formula & space group & method & permittivity at 633 nm (ε1) & permittivity at 633 nm (ε2) \\
\hline
InSb2Se & Cm & r2SCAN+rVV10 & 7.3 & 28 \\
BaLaCuSi$_{3}$ (barium lanthanum copper silicide) & Fmmm & r²SCAN & 7.6 & 16 \\
intermetallic LaTaIr$_{2}$Al & I-4m2 & r²SCAN & 0.32 & 16 \\
ordered ZrAs$_{0.75}$P$_{0.25}$ & R-3m & r²SCAN & 1.8 & 11 \\
ScMg4Pt15 & P4/mmm & r²SCAN & -0.28 & 25 \\
Ca2Pt4AgGe3 & P-4m2 & r²SCAN & -6.6 & 13 \\
intermetallic MgRh$_{2}$Al$_{2}$ & P4/mbm & r²SCAN & -7.3 & 13 \\
Hf$_{4}$ZnC$_{2}$S & P-6m2 & r²SCAN & -0.88 & 15 \\